Within ωB97X-D3(BJ), gaseous GeCl2(OH2) (name: aquadichlorogermanium) is found to have a Ge Hirshfeld charge of 0.30 e, a per-atom Cl Hirshfeld charge of -0.24 e and a Hirshfeld charge on the aqua ligand of 0.18 e.
Within r2SCAN, an H atom (neighbours Ga at 1.58 Å (which has 3 O); nearest O at 2.44 and 2.61 Å) at an O vacancy holding one H (charge 0; as H on metal; the missing O was bonded to 1 In, 2 Ga and 1 Zn; nearest metals Ga at 1.8 Å, In at 2.5 Å, Ga at 2.6 Å, Zn at 2.6 Å and Zn at 3.3 Å) in reduced-density amorphous InGaZnO$_4$ (ρ = 5.53 g cm⁻³) (remark: not checked against measurements; a learned potential made the glass; it may ionize in a larger cell; this form is never the stable one in HSE06) is found to have an isotropic hyperfine constant A$_{iso}$ of ¹H of 14.3 MHz, a smallest-magnitude eigenvalue of the ¹H hyperfine matrix of 12.5 MHz, a principal value of A(¹H) with the second-largest magnitude of 13.5 MHz and a principal ¹H hyperfine coupling constant of greatest magnitude of 16.8 MHz.
Within r2SCAN with HSE06 band edges, interstitial Cu in ZrO2 (space group P42/nmc) (remark: a lower state may be missing) is found to have a zero-phonon line energy E$_{ZPL}$ for capture of an electron by the defect with charge +2 of 3.48 eV, a Franck–Condon shift for electron capture at charge +2 of 1.33 eV, an avg. phonon energy (e⁻ capture at q = +2) of 51 meV, a HR factor S, lower limit (e⁻ capture, charge state +2) of 26.2, a classical CC-diagram barrier to nonradiative electron trapping by a defect of charge +2 of 0.87 eV and a 300 K emission peak width (FWHM) for capture of a CBM electron by the +2 charge state of 0.70 eV.
Within r2SCAN, Si (space group Fd-3m) (under a constant hydrostatic pressure of 4 GPa, in tension along [100], other stresses relaxed, stress and strain counted from the hydrostatic state) is found to have a Cauchy stress at 15% tensile strain of 22.9 GPa, a Cauchy stress at 17.5% tensile strain of 26.4 GPa, a Cauchy stress at 20% tensile strain of 29.5 GPa, a Cauchy stress at 22.5% tensile strain of 31.7 GPa, a Cauchy stress at 25% tensile strain of 32.7 GPa and a Cauchy stress at 27.5% tensile strain of 32.1 GPa.
The reaction O-H* + O-MoOCl3* → (O)2MoOCl2* + HCl (later ligand exchange; following O-H* + MoOCl4 → O-MoOCl3* + HCl; the grafted Mo is bonded to one O and one OH of the surface) on a-SiO$_2$ surface, OH coverage 4.1 nm⁻² (1.45 nm² slab cell) was studied in r2SCAN+rVV10 (remark: one patch of a glass that a learned potential made), where its ΔE$_{ZPE}$ of activation equals -0.11 eV and its zero-point vibrational energy (ZPVE) correction to the reaction energy for forming the separated products equals -0.16 eV.
A Si atom (bonded to 4 O) of intact adsorbed Si(OEt)4 on adsorbate-free Ru (0001) facet (areal coverage of 0.99 per square nanometer) was studied in r2SCAN on r2SCAN+rVV10 geometries, where its ground-state q$_{Bader}$(Si) equals 3.19 e.
the dissociative attachment of a free electron to RhH(CO) (gas phase, products Rh(CO)⁻ and H) was studied in ωB97M-V//ωB97X-D3(BJ) (remark: not checked against measurements; unsure, as CCSD(T) disagrees), where its thermochemical threshold at 0 K equals 1.79 eV.
Within rev-vdW-DF2, Ir(cyclo[CCHCHCHCH])(C2H4)2 adsorbed on Si-terminated IrSi(011) (axes b < a < c) is found to have a net atoms-in-molecules (AIM) charge of the adsorbate of -1.84 e, a Δφ on adsorption at 1.57 nm² per adsorbate of -0.44 eV and a harmonic ν$_{max}$ of the adsorbate of 3113 cm⁻¹.
the gas-phase reaction AlCpI2 → AlCp + I2 was studied in transition-state theory on ωB97M(2)//PBE0-D3(BJ) with Lindemann falloff (remark: the same calculation in ωB97M-V missed its lab check on main-group rates; the saddle lies below the separated products; the program warned about an electronic state; a bond opens before this saddle, over an unknown barrier), where its log10 of the upper limit to the rate constant in s⁻¹ at 300 °C in 100 Pa of N$_2$ equals -13.5.
an unsupported 6-cation-layer (001) slab cleaved from ferroelectric o-HfO$_2$ (Pca21) (polar c axis, 4 H$_2$O adsorbed on each surface per 26 Å² cell, surfaces labeled by the as-cut polarization) was studied in HSE06 on r2SCAN+rVV10 geometries (remark: the same calculation in r2SCAN+rVV10 missed its lab check; the film left that phase as it relaxed, and what it became depends on the search; rough, as the bare film leaves this phase), where its mean H$_2$O uptake energy per molecule, relative to the adsorbate-free film (negative if downhill) equals -0.893 eV.
An In atom (bonded to 6 O at 2.15 to 2.29 Å) in amorphous In-Ga-Zn oxide (In:Ga:Zn = 3:1:2) (defect-free, quenched sample 3) was studied in HSE06 on r2SCAN geometries (remark: such values missed their lab check, which had only other elements; a learned potential made the glass), where its QCC C_Q for In-115 equals -133 MHz.
ruthenium–CH$_3$C(CH$_2$)C(CH$_2$)CH$_2$ fragment on the Al-terminated RuAl(100) surface was studied in rev-vdW-DF2, where its shortest Ru-Al distance (adsorbate Ru, surface Al) equals 2.39 angstrom, its minimum Ru(ads)-Ru(surf) bond distance equals 2.96 angstrom, its shortest C-Al distance (adsorbate C, surface Al) equals 2.12 angstrom, its max. C-C bond length (adsorbate) equals 1.53 angstrom and its largest Ru-C bond length inside the adsorbate equals 2.27 angstrom.
An O atom (neighbours Ga at 1.94 Å (which has 5 O), Ga at 2.00 Å (4 O), Zn at 2.02 Å (5 O), Zn at 2.06 Å (5 O); 2.85 Å from the defect) at an O vacancy (charge +1; the missing O was bonded to 3 Ga; nearest metals Ga at 1.8 Å, Ga at 2.0 Å, Ga at 2.2 Å, Ga at 3.1 Å and Zn at 3.1 Å) in amorphous In-Ga-Zn oxide (In:Ga:Zn = 1:4:1) was studied in r2SCAN (remark: a learned potential made the glass; it may ionize in a larger cell; this form is never the stable one in HSE06), where its s-orbital spin population in the atom's PAW sphere equals 0.012 electrons and its n$_p$↑ − n$_p$↓ within the atomic PAW sphere equals 0.039 electrons.
A Ga atom (bonded to 4 O; to 5 O without the defect; 3.65 Å from the defect) at interstitial H (charge -1; as a hydroxyl; nearest metals Ga at 2.4 Å, In at 2.5 Å, Ga at 2.8 Å, Ga at 2.9 Å and In at 3.0 Å) in amorphous phase of In-Ga-Zn-O with 1:2:1 cation stoichiometry was studied in r2SCAN (remark: such values missed their lab check; a learned potential made the glass; it may ionize in a larger cell; metals trap two of the electrons, and in HSE06 such forms are almost never as stable as charge +1; includes a lasting rearrangement of the glass), where its ⁷¹Ga NMR quadrupolar coupling parameter C_Q equals -20.0 MHz and its asymmetry parameter η of the electric field gradient tensor equals 0.53.
Within transition-state theory on rev-vdW-DF2//r2SCAN+rVV10, the reaction Mo(PhEt)2 → C16H19Mo* + H* (by C-H scission; Mo(PhEt)2 = bis(ethylbenzene)molybdenum) at a full inhibitor layer of butanal (bound by butanal → C4H7O* + ½ H2; 5.9 per nm²) on bare (110) face of molybdenum (surface cell area 1.54 nm², p = 10 Pa) (remark: not checked against measurements; an unconfirmed saddle; assumes that the H is carried off; with estimated vibrations) is found to have a log10 of the site-normalised net rate (s⁻¹) at 150 °C, parallel reactions not considered of -30.0, a log10 of the site-normalised net rate (s⁻¹) at 250 °C, parallel reactions not considered of -24.7 and a log10 of the site-normalised net rate (s⁻¹) at 350 °C, parallel reactions not considered of -21.1.
Within r2SCAN+rVV10, a 4-layer MoSe$_2$ homostructure with AbA CaC AbA BaB interlayer registry (stacking notation starts at the bottom, capitals mark anions) (remark: not checked against measurements) is found to have a layer 1 character of the conduction-band minimum (bottom layer = 1) of 13 %, a layer 2 character of the conduction-band minimum (bottom layer = 1) of 40 %, a layer 3 character of the conduction-band minimum (bottom layer = 1) of 33 % and a layer 4 character of the conduction-band minimum (bottom layer = 1) of 13 %.